Computed values

crystal  symmetry  method  result
Ni6Ir  P-1  r2SCAN  largest atomic magnetic moment 0.89 μ_B; spontaneous magnetization 0.79 T; magnitude of the spin polarization at the Fermi level 64 %; energetic preference for ferromagnetism over the lowest-lying alternative ordering 19 meV per magnetic atom
AgRuO(PO₄)  #52  r2SCAN+rVV10  largest atomic magnetic moment 1.04 μ_B; spontaneous magnetization 0.00 T
nickel molybdenum oxide NiMo₂O₇  #5  r2SCAN+U+rVV10  largest atomic magnetic moment 1.67 μ_B; spontaneous magnetization 0.00 T; energetic preference for ferromagnetism over the lowest-lying alternative ordering -14 meV per magnetic atom
cobalt germanide Co₅Ge₂  #12  r2SCAN  largest atomic magnetic moment 1.86 μ_B; spontaneous magnetization 1.12 T; magnitude of the spin polarization at the Fermi level 60 %; energetic preference for ferromagnetism over the lowest-lying alternative ordering 46.2 meV per magnetic atom
AgCu2PO4  P-1  r2SCAN+rVV10  largest atomic magnetic moment 0.71 μ_B; spontaneous magnetization 0.01 T; magnitude of the spin polarization at the Fermi level 25 %; energetic preference for ferromagnetism over the lowest-lying alternative ordering -11 meV per magnetic atom
niobium manganese telluride Nb₂Mn₃Te  #5  r2SCAN  largest atomic magnetic moment 3.14 μ_B; spontaneous magnetization 0.00 T; magnitude of the spin polarization at the Fermi level 0.00 %; energetic preference for ferromagnetism over the lowest-lying alternative ordering -98 meV per magnetic atom
intermetallic Mn₂IrAl  #62  r2SCAN  largest atomic magnetic moment 3.60 μ_B; spontaneous magnetization 0.02 T; magnitude of the spin polarization at the Fermi level 15 %; energetic preference for ferromagnetism over the lowest-lying alternative ordering -169 meV per magnetic atom
lithium iron arsenide Li₃Fe₄As₄  #99  r2SCAN  largest atomic magnetic moment 2.76 μ_B; spontaneous magnetization 0.00 T; magnitude of the spin polarization at the Fermi level 0.00 %; energetic preference for ferromagnetism over the lowest-lying alternative ordering -181 meV per magnetic atom